Computed values

antipolar o-Hf₀.₅Zr₀.₅O₂ (Pbca) with 6.25% Y cation substitution compensated by 1.56% vacancies on the O sublattice, Hf₁₅Zr₁₅Y₂O₆₃ SQS supercell, one configuration, matched to the polar phase's (111) plane at +3% biaxial strain, own lowest-energy orientation by LDA (remark: not checked against measurements) -> shortest edge of the pseudocubic cell 5.059 Å, middle edge of the pseudocubic cell 5.099 Å, longest edge of the pseudocubic cell 5.253 Å
thermal ALD of Mo on Mo(110) from MoBr4, then HI, then H2, doses: 10 Pa for 2 s then 100 Pa for 10 s then 100 Pa for 10 s, with 5 s purges by a mean-field microkinetic model on RPBE//rev-vdW-DF2 (worse than guessing on published processes) (remark: this model missed its lab check) -> lowest temperature of the ALD window (scanned from 50 to 400 °C) 225 °C
a-InGaZnO (In:Ga:Zn = 2:1:2), In atom (with a share of the trapped electrons; neighbours O at 2.12, 2.17, 2.20 and 2.25 Å; nearest metal In at 2.87 Å; 2.12 Å from the defect) at an O vacancy holding one H (charge -1; as H on metal; the missing O was bonded to 3 In; nearest metals In at 2.1 Å, In at 2.1 Å, In at 2.2 Å, Ga at 3.3 Å and In at 3.3 Å) by LAK on r2SCAN geometries (remark: such values missed their lab check, which had only other elements; a learned potential made the glass; metals trap two of the electrons, and in HSE06 such forms are almost never as stable as charge +1) -> quadrupole coupling C_Q of ¹¹⁵In -205 MHz, field-gradient asymmetry η 0.51
Pd5ZnP in P4/mmm, r2SCAN structure by LAK + Boltzmann transport with a constant mean free path (remark: the same calculation in r2SCAN missed its lab check) -> ordinary weak-field Hall coefficient at 295 K (negative if electron-like) (field along a) 3.50 ×10⁻¹⁰ m³/C, ordinary weak-field Hall coefficient at 295 K (negative if electron-like) (field along c) -0.100 ×10⁻¹⁰ m³/C, ordinary weak-field Hall coefficient at 295 K (negative if electron-like) (averaged over directions) 2.30 ×10⁻¹⁰ m³/C
Si-Si bond-breaking attack of OH⁻(aq) on the SiH₂(OH)-SiH(SiH₃)₂ cluster model of silicon, 3 additional explicit water molecules, 1 M etchant, direct pathway without adduct formation by LC-ωPBE-D3(BJ)/SMD//B3LYP-D4 (remark: this method missed its lab check; the change with temperature is unreliable) -> log10 of the Eyring rate per bond in s⁻¹ (80 °C, 1 mol/L of etchant) 1.5
c-Ge (Fd-3m) containing 1.4×10²¹ Ga atoms per cm³ on lattice sites (3.12 at.%), periodic dopants in charge state q = 0, undoped lattice parameters from r2SCAN, w/o SOC, CB edge taken as Ec(L) by HSE06 on r2SCAN geometries (remark: not checked against measurements) -> number of free holes per dopant 1
reaction CH3C(CH2)C(CH3)CH3* → dmbd* + H* on Ru(10-11), dmbd: 2,3-dimethylbutadiene by r2SCAN+rVV10//rev-vdW-DF2 (remark: not checked against measurements) -> reaction energy (each species adsorbed separately) -0.75 eV
SiBr₂Cl on (110)-oriented tetragonal MoSi₂ with a mixed Mo/Si terminating layer by rev-vdW-DF2 -> shortest bond from adsorbate Si to surface Mo 2.48 Å, shortest bond from adsorbate Si to surface Si 2.76 Å, shortest bond from adsorbate Br to surface Mo 2.74 Å, Cl-Si bond length within the adsorbate 2.08 Å, longest Si-Br bond length within the adsorbate 2.59 Å